Computed values

Compound & Method & Result \\
\hline
tetragonal GeO2(100) covered by cubic BaSnO3(100) & r2SCAN+rVV10 & work of separation per unit area 1.08 J m-2; shortest interatomic distance across the interface 1.93 Å; interfacial dipole -2.27 eV \\
cubic BaSnO3(100) covered by trigonal BaMg2Bi2(0001) & r2SCAN+rVV10 & work of separation per unit area 1.99 J m-2; shortest interatomic distance across the interface 2.02 Å; interfacial dipole 0.00311 eV \\
β′-NbRu(101) covered by hexagonal Hf(10-11) & r2SCAN+rVV10 & work of separation per unit area 4.42 J m-2; shortest interatomic distance across the interface 2.62 Å; contact potential -0.521 eV \\
tetragonal CuGaS2(110) covered by cubic Rb3AuO(110) & r2SCAN+rVV10 & work of separation per unit area 0.405 J m-2; shortest interatomic distance across the interface 3.37 Å; interfacial dipole -2.81 eV \\